How well do first-principles methods describe PtO (P42/mmc)?

Density
- calculated, PBEsol: 13.83 g/cm³
- calculated, r²SCAN+rVV10: 13.76 g/cm³
- calculated, rev-vdW-DF2: 13.46 g/cm³
- calculated, HSE06: 13.76 g/cm³
- calculated, PBE: 13.23 g/cm³
- calculated, r2SCAN: 13.6 g/cm³
- experiment: 14.1 g/cm³ (tetragonal, 298 K)

Formation energy
- calculated, HSE06: -0.362 eV/atom
- calculated, PBEsol: -0.282 eV/atom
- calculated, rev-vdW-DF2: -0.343 eV/atom
- calculated, r2SCAN: -0.397 eV/atom
- calculated, RPA@r²SCAN: -0.338 eV/atom
- calculated, SCAN: -0.429 eV/atom
- calculated, r²SCAN+rVV10: -0.412 eV/atom
- calculated, LDA: -0.499 eV/atom
- calculated, PBE: -0.242 eV/atom
- experiment: -71.2 kJ/mol, or -0.369 eV/atom (formation enthalpy, 298 K)

Lattice constant a
- calculated, r2SCAN: 3.128 Å
- calculated, PBEsol: 3.101 Å
- experiment: 3.04 Å (tetragonal)
- experiment: 3.05 Å (PtS type)
- experiment: 3.046 Å (tetragonal)